Simulation summary

compound	symmetry	system	functional	mean outward shift of the defect site's first shell of neighbours [Å]	largest shift of a host atom [Å]
Cs₂GeBr₆	Fm-3m	neutral Br antisite on the Ge site, 36 atoms per supercell	r²SCAN	0.235	0.571
SnZnSiO₅	Amm2	neutral vacancy on the Zn sublattice (2-fold site), 48 atoms per supercell	PBEsol	0.098	0.406
InSc₃Y₄N₈	P2/m	neutral vacancy on the Sc sublattice (site 1 of 2), 32 atoms per supercell	r²SCAN	0.163	0.176
Al₃AuY₃Si₂	P31m	neutral vacancy on the Al sublattice, 54 atoms per supercell	r²SCAN	-0.008	0.158
Cd₂PbSTe₂	P3m1	neutral vacancy on the Cd sublattice (next to 4 Te), 24 atoms per supercell	r²SCAN	-0.177	0.249
Ni₂Rh₃	I4/mmm	neutral vacancy on the Ni sublattice, 25 atoms per supercell	r²SCAN	-0.022	0.041
ZnIr₃La₂Ge₄	C222	neutral vacancy on the Ir sublattice (5-fold site), 30 atoms per supercell	r²SCAN	-0.030	0.325
La₄Mg₃	P2/m	neutral vacancy on the La sublattice (15-fold site), 28 atoms per supercell	PBEsol	0.025	0.216
Ta6CoC3S6	C2/m	neutral Ta vacancy (6-fold site), 32-atom cell	r²SCAN	-0.001	0.150
Pd₂Pt₄V	C2/m	neutral vanadium antisite on the Pd site, 28 atoms per supercell	r²SCAN	-0.033	0.155
Cu₄TiHf₂Si₄	C2/m	neutral vacancy on the Si sublattice (next to 6 Cu, 2 Hf and 1 Ti), 33 atoms per supercell	r²SCAN	-0.089	0.184
NiSiP2	P-4m2	neutral Ni vacancy, 32-atom cell	r²SCAN	-0.003	0.034